Calculated properties

crystal & space group & system & method & remark & result \\
\hline
substitutional zinc (Zn_Hf) near the interface in an amorphous HfO$_2$-on-InGaZn$_4$O$_7$ stack, both layers amorphous & - & 5.9 Å into the amorphous HfO2 from interface 1, at a site bonded to 6 O & r2SCAN & one site in one model; includes a wider rearrangement of the stack; involves a charge at which the stack's own anions bond to each other; not converged with the cell's size; the same calculation in HSE06 missed its lab check & effective correlation energy U (charge -1) -0.50 eV \\
N diffusion along the coincidence interface of Ru(0001) with β-Si3N4(0001) & - & matched at 25:3 surface cells, rotated by 30°, Si3N4 strained by 2.6% and 2.6% & PBEsol & the same calculation in r2SCAN missed its lab check; an idealized interface & migration barrier of the interstitial N (along [2-1-10]) 2.19 eV; migration barrier of the interstitial N (along [01-10]) 2.19 eV \\
silicon dangling bond with two Si neighbors and one O neighbor, near the interface between Si(001) and HfO$_2$ & - & 0.6 Å into the Si from interface 2, the lower (001) face of Si against HfO2, total charge 0, reaction: among the atoms of Si-F + H2O, a step that breaks Si-F, Hf-O, O-Hf, Hf-O and O-H and forms Si-O, O-Hf, O-H, Hf-F and Hf-O & r2SCAN & one path at one site in one model; an end point may not be fully relaxed; the products have a lower arrangement; not checked against measurements & reaction energy (final less initial state) 1.39 eV \\
clean GaAs(110) with its in-plane lattice constants changed by −1.5% & - & reaction Ga(CH3)3(g) → Ga(CH3)2* + CH3* (dissociative adsorption; Ga(CH3)2 goes to the As atom and CH3 to the Ga atom) at two bonded surface atoms (bare Ga and bare As), 1.31 nm² cell & r2SCAN+rVV10 & not checked against measurements & adsorption energy before reaction (negative if bound) -0.97 eV; reaction energy (from the separated reactants to the product) -1.37 eV \\
gaseous Ru(acac)(cod) & - & name: (acetylacetonato)(1,5-cyclooctadiene)ruthenium & G0W0@ωB97X-D3(BJ)//ωB97X-D3(BJ) & not checked against measurements & binding energy of occupied level 31 (counted from the highest, with levels of like energy grouped) 16.3 eV; binding energy of occupied level 32 (counted from the highest, with levels of like energy grouped) 16.9 eV; binding energy of occupied level 33 (counted from the highest, with levels of like energy grouped) 17.3 eV; binding energy of occupied level 34 (counted from the highest, with levels of like energy grouped) 17.8 eV; binding energy of occupied level 35 (counted from the highest, with levels of like energy grouped) 19.1 eV; binding energy of occupied level 36 (counted from the highest, with levels of like energy grouped) 19.2 eV \\
Pt$_2$Si (diplatinum silicide) & I4/mmm & - & RPBE on rescaled r2SCAN geometries & not checked against measurements & bulk ballistic conductance per area at 300 K (along [010]) 0.489 ×10¹⁵ S/m² \\
Ru(PhEt)(chd) adsorbed on Ru(10-15) precovered with 5.9 CO per nm² & - & 1.69 nm² cell, PhEt: ethylbenzene, chd: 1,3-cyclohexadiene & RPBE//rev-vdW-DF2 & the same calculation in rev-vdW-DF2 missed its lab check on clean surfaces; a bond is so stretched that an adsorbate may be little more than its pieces; an adsorbate's ring lies on the surface, and has nearly left its metal & adsorption energy (negative if bound) 0.55 eV \\
unsupported 6-cation-layer HfO$_2$ (111) slab cleaved from the monoclinic P21/c phase & - & bare, doped with 1 Ti for Hf per 49 Å² cell, dopants in the second cation layer & LDA on r2SCAN+rVV10 geometries & not checked against measurements & solution energy (taking up rutile TiO2 and giving off monoclinic HfO2) 0.122 eV per Ti; change on doping in the vacuum-level step (face near the dopants minus far face) 0.11 eV \\
hydrogen-passivated (2×1) reconstruction of the silicon (001) surface, outside the reaction site & - & reaction GeH3SiH3(g) → GeH3* + SiH3* (dissociative adsorption) at neighbouring atoms of two dimers in one row (bare Si and bare Si), 2.36 nm² cell & r2SCAN+rVV10 & not checked against measurements & adsorption energy before reaction (negative if bound) -0.42 eV; reaction energy (from the separated reactants to the product, at the best site found) -2.74 eV \\
gas-phase ligand exchange NiH(tmeda)Cl + AlH3 → NiH2(tmeda) + AlH2Cl & - & tmeda: tetramethylethylenediamine & r2SCAN-D4//ωB97X-D3(BJ) & not checked against measurements; a ground state's spin is unsure & reaction enthalpy at 298 K -42.6 kJ/mol \\
Si-terminated C49-TiSi$_2$(021) with subsurface interstitial F & - & axes a < c < b, the most weakly bound atom of an adsorbed layer of 9.8 F atoms/nm² (8 per cell), with the others left on the surface, most stable site up to 2.37 Å deep & RPBE on rescaled rev-vdW-DF2 geometries & the same calculation in rev-vdW-DF2 missed its lab check on pure metals; the real surface would probably be partly covered by its own adatoms; a host atom moved far off its site; metastable, as a structure with a displaced host atom lies lower & energy relative to F on the surface 3.23 eV \\
2×1 dimer-reconstructed diamond(100) surface, one F per dimer atom & - & etch step (*C)2(*CF)CF + F(g) → (*C)2CF2 + *CF• (F• breaking the C-C dimer bond), 1.01 nm² cell & HSE06-D3(BJ)//r2SCAN+rVV10 & not checked against measurements & adsorption energy before reaction (negative if bound) -0.02 eV; reaction energy (from the separated reactants to the product) 1.50 eV \\